Calculations on a single Ru adatom on Mo(110) with 0.25 ML Si substituted into the top layer with GGA-PBEsol (remark: not checked against measurements; the added element's arrangement is assumed) yield a lowest hopping diffusion barrier of 0.972 eV and an exchange diffusion barrier with a surface atom of 0.808 eV.
Calculations on β-Si3N4(0001) with 6.0 Si-H and 6.0 NH per nm² and adsorbed AlCl3 (adsorbed as the whole molecule, 0.67 per square nanometre) with rev-vdW-DF2//r2SCAN+rVV10 (remark: not checked against measurements) yield an E(adsorbate/surface) − E(surface) − ½E(Al2Cl6) of -0.83 eV.
With HSE06 on r2SCAN geometries, we obtain for an O atom (bonded to 2 In and 1 Ga; 3.47 Å from the defect) at an O vacancy (charge +2; the missing O was bonded to 2 In and 2 Zn; nearest metals In at 2.4 Å, Zn at 2.5 Å, Zn at 2.5 Å, In at 2.7 Å and Zn at 3.0 Å) in amorphous InGaZnO_x (In/Ga/Zn molar ratio 5/1/3) (remark: such values missed their lab check; a learned potential made the glass) an oxygen-17 quadrupolar coupling C_Q of 5.78 MHz.
Calculations on the reaction GeH4 → GeH3* + H* (dissociative adsorption) on uncovered Rh(111) surface (slab model with a 0.99 nm² lateral cell) with r2SCAN+rVV10 (remark: this method missed its lab check on barriers; no saddle was found; r2SCAN+rVV10's magnetism here may be an artefact) yield an Ea from the start of the path of 0.00 eV.
Calculations on CO2 on N/Ti-terminated TiN(100) with optB88-vdW//rev-vdW-DF2 (remark: the same calculation in rev-vdW-DF2 missed its lab check) yield an E_ads (negative if bound) of -0.91 eV and an energy of formation from H2O(g), CH4(g) and H2(g) of 0.96 eV.
With GGA-PBEsol, we obtain for rutile-phase TiO2 with 1 substitutional Zr on the Ti sublattice per 8-formula-unit supercell ((101) film coherently strained to RuO2, space group P-1) (remark: not checked against measurements; for one orientation of the dopants) a computed band-gap energy of 1.97 eV.
Calculations on gaseous Al(NMe2) (name: (dimethylamido)aluminium) with CCSD(T)//ωB97X-D3(BJ) yield a VIE of 8.28 eV.
Calculations on an O atom (bonded to 1 In, 1 Ga and 1 Zn at 1.80 to 2.11 Å) in amorphous InGaZnO_x (In/Ga/Zn molar ratio 2/2/1) (quenched structure 2, no defects) with r2SCAN with semicore states (remark: such values missed their lab check; a learned potential made the glass) yield an oxygen-17 quadrupolar coupling C_Q of 5.94 MHz.
Calculations on randomly distributed Sc vacancies in ScAl (Pm-3m, cubic) (6.1 defects per 100 lattice sites, i.e. 12% of the Sc sublattice, static lattice, directionally averaged) with LDA + Kubo-Greenwood on PBEsol geometries (remark: not checked against measurements) yield a ρ0 of 104 μΩ cm and a specific residual resistivity of the defects ρ0/c of 17 μΩ cm per % of sites.
With RPBE//r2SCAN+rVV10, we obtain for the reaction O-H* + Hf(MeCp)2Me(OMe) → O-Hf(MeCp)2(OMe)* + CH4 (first ligand exchange) on α-cristobalite SiO2(101) with 4.9 single silanols per nm² (1.63 nm² cell) (remark: r2SCAN+rVV10 missed its lab check on barriers; a higher saddle may lie on the way) a forward reaction barrier from the adsorbed state of 0.94 eV, a saddle-point energy relative to the separated reactants of 1.21 eV, a ΔE‡_rev (adsorbed products) of 2.29 eV and an overall energy barrier including desorption (largest rise from any state to a later one) of 1.21 eV.
Calculations on ferroelectric HfO2 (space group Pca2_1) with aluminum on 12.5% of the cation sites filling contiguous a-normal cation layers in succession and compensated by vacancies on 3.12% of the oxygen sites (homogeneous switching, Pca2_1 → Pbcm → Pca2_1 with O crossing the cation planes, stress-free Hf28Al4O62 cell) with r2SCAN+rVV10 yield a transition-state volume per cation of 31.83 Å³ and a computed band-gap energy (at the transition state) of 3.84 eV.
Calculations on Al on Si's site next to a vacancy of C in 4H-SiC (P63mc) (4H polytype, charge -2, spin 1/2, on the hexagonal site of Si and the quasi-cubic site of C, about Cs symmetry, nucleus: C with 4 Si at 1.87 to 1.94 Å, 1.94 Å from the atom with the most spin, mean of 2 alike) with HSE06 yield a principal ¹³C hyperfine coupling constant of smallest magnitude of 27.9 MHz, a principal ¹³C hyperfine coupling constant of intermediate magnitude of 28.1 MHz, an A(¹³C) principal value (largest in magnitude) of 50.1 MHz and a core spin-polarisation contribution to the ¹³C Fermi contact term of -7.47 MHz.
With B2GP-PLYP-D3(BJ)//ωB97X-D3(BJ), we obtain for the gas-phase dissociative electron attachment e⁻ + CF2=CFCH=CH2 → CH2CHCFCF + F⁻ (parent molecule: 1,1,2-trifluoro-1,3-butadiene) (remark: not checked against measurements) a thermodynamic energy threshold E_thr at 0 K of 2.12 eV.
With optB88-vdW//rev-vdW-DF2, we obtain for CH2C(CH)O/Pt(111) (remark: the same calculation in rev-vdW-DF2 missed its lab check) an energy of formation from CH4(g), H2O(g) and H2(g) of 3.40 eV.
Calculations on an In atom (neighbours O at 2.13, 2.17, 2.20, 2.23, 2.29 and 2.44 Å; nearest metal Ga at 3.29 Å; 5.29 Å from the defect) at an O vacancy (charge +1; the missing O was bonded to 3 Ga; nearest metals Ga at 1.7 Å, Ga at 2.1 Å, Ga at 2.4 Å, Ga at 3.4 Å and In at 3.6 Å) in amorphous In-Ga-Zn oxide (In:Ga:Zn = 1:4:1) with HSE06 on r2SCAN geometries (remark: not checked against measurements; a learned potential made the glass; this method's Ga and In couplings were 30 to 70% too small in two measured radicals; the isotropic part lacks core polarization; this form is never the stable one in HSE06) yield an isotropic ¹¹⁵In HFCC of 57.2 MHz, an A_min(¹¹⁵In) (hyperfine principal value of smallest magnitude) of 55.1 MHz, a principal hyperfine parameter Aii of ¹¹⁵In (second largest in magnitude) of 55.2 MHz and a ¹¹⁵In A-tensor principal value (largest by absolute value) of 61.4 MHz.
With a collision-limit estimate on ωB97M-V//PBE0-D3(BJ), we obtain for the gas-phase reaction Cu(NH2) → Cu + NH2 (remark: not checked against measurements) a common logarithm of an upper bound on the high-pressure-limit rate constant in s⁻¹ at 200 °C of -12.5, a common logarithm of an upper bound on the high-pressure-limit rate constant in s⁻¹ at 300 °C of -7.6 and a common logarithm of an upper bound on the high-pressure-limit rate constant in s⁻¹ at 400 °C of -4.1.